Simulation summary

According to r2SCAN, AsCdGdO [P4/nmm] has an E$_{form}$ of -1.9 eV/atom.
According to r2SCAN, BeCd$_{3}$Mg$_{2}$S$_{6}$ [P3m1] has an E$_{form}$ of -1.1 eV/atom.
According to MS1, ordered Ta$_{0.5}$Nb$_{0.5}$ [Pmm2] has an E$_{form}$ of 0.0 eV/atom.
According to r2SCAN, CeV$_{2}$ [P6/mmm] has an E$_{form}$ of 0.6 eV/atom.